DFT results

Task: estimate the PBE result for SiC (space group Cm).
Answer: density of states within about 0.2 eV of the Fermi level 0.168 states/eV per atom